First-principles data

DFT (PBE) run on Cu3Au-type Pt3Zn finished: net magnetic moment = 0.0 μB per atom
r2SCAN meta-GGA run on TaVO5 (Cmcm) finished: net magnetic moment = 0.0 μB per atom
DFT (PBEsol) run on LiCaRhSn (F-43m) finished: net magnetic moment = 0.0 μB per atom
r²SCAN+U run on LiCr2F6 (C2/c) finished: net magnetic moment = 0.8 μB per atom
DFT (PBE) run on potassium auride (F-43m) finished: net magnetic moment = 0.0 μB per atom
r²SCANh run on Mg3ZnO4 (Cmmm) finished: net magnetic moment = 0.0 μB per atom
r2SCAN meta-GGA run on MgNiH6 (P42/mmc) finished: net magnetic moment = 0.0 μB per atom
DFT (PBE) run on Ca2CrOsO6 (P21/c) finished: net magnetic moment = 0.0 μB per atom